Computed values

compound, space group, case, method, result
antifluorite K2O, Fm-3m, (111) surface, r2SCAN meta-GGA, E_vac − E_VBM 2.03 eV
BaN2, C2/c, -, DFT (PBEsol), net spin moment 0.00 Bohr magnetons per atom